{"compound": "trigonal InAuSb(11-20) slab", "space_group": "P3m1", "system": "6.1 Å slab", "method": "hybrid DFT (HSE06)", "electronic density of states near the Fermi level (within about 0.2 eV) [states/eV per atom]": 0.272}
{"compound": "Cu2SnSSe2", "space_group": "Cmc21", "system": "(110) surface, 11.8 Å film", "method": "optPBE-vdW", "remark": "doubtful: it includes the strain energy of another functional's geometry", "surface energy [J/m2]": 0.45}
{"compound": "tetragonal Mn4WTi5(110) slab", "space_group": "P4/mmm", "system": "4.2 Å slab", "method": "DFT-PBEsol", "surface energy [J/m2]": 2.60}
{"compound": "monoclinic Hf6B3N2", "space_group": "C2/m", "method": "DFT-PBEsol", "atomic volume [Å³ per atom]": 13.8}
{"compound": "hexagonal Ga2Co3Y", "space_group": "P6/mmm", "system": "neutral Y vacancy (18-fold site), 36-atom simulation cell", "method": "DFT (r2SCAN)", "remark": "doubtful", "net magnetic moment of the simulation cell (spin only) [μB]": 21.54}
{"compound": "Na2TaVSe4", "space_group": "P-6m2", "system": "(11-20) surface, 8.6 Å film", "method": "r2SCAN+D3(BJ)-ATM", "remark": "doubtful: it includes the strain energy of another functional's geometry", "surface energy [J/m2]": 0.83}
{"compound": "rhombohedral InPd3Mg3", "space_group": "R-3m", "system": "Fe substitutional on Pd, on 1 of 12 sublattice sites", "method": "DFT (LDA)", "remark": "doubtful: it includes the strain energy of another functional's geometry", "ΔE_sub [eV]": 2.63}
{"compound": "tetragonal aluminum sulfide", "space_group": "I4_1md", "method": "vdW-DF2", "formation energy per atom [eV per atom]": -1.35, "measured": "Al2S3 (P61): formation enthalpy -172.9 kcal/mol (298 K, combustion microbomb calorimetry)"}